Calculated properties

Compound & Case & Functional & Remark & Result \\
\hline
(101) surface of α-cristobalite SiO2 with 4.9 Q³ silanols per nm² & reaction O-AsCl2* + H2O → O-AsCl(OH)* + HCl (co-reactant's ligand exchange; following O-H* + AsCl3 → O-AsCl2* + HCl; the grafted As is bonded to one O of the surface), 1.63 nm² supercell & rev-vdW-DF2//r²SCAN+rVV10 & r2SCAN+rVV10 missed its lab check on barriers; a higher saddle may lie on the way & activation barrier (from the adsorbed state) 0.97 eV; transition-state energy (relative to the separated reactants) 0.22 eV; reverse barrier (from the adsorbed products) 0.28 eV; overall barrier (largest rise from any state to a later one, desorption included) 1.03 eV \\
hydrogen-terminated germanium (111) with one Ge-H bond per top-layer atom & etch step (*Ge)SiHCl2 → *GeH + SiCl2(g) (SiCl2 leaving), 1.25 nm² surface cell & HSE06-D3(BJ)//r²SCAN+rVV10 & r2SCAN+rVV10 missed its lab check on barriers & activation barrier 2.15 eV; overall barrier (largest rise from any state to a later one, desorption included) 2.29 eV \\
Si(100)-(2×1) with a monolayer of hydrogen (one H on every dimerized Si) & reaction Si-H* + Zr(NEtMe)4 → Si-NEtMe* + ZrH(NEtMe)3 (ligand's swap with surface hydrogen), 1.18 nm² supercell & rev-vdW-DF2//r²SCAN+rVV10 & not checked against measurements; crowded by its periodic images; the saddle covers only part of the step & activation barrier (from the adsorbed state) 0.86 eV; transition-state energy (relative to the separated reactants) -0.02 eV; reverse barrier (from the adsorbed products) 0.51 eV \\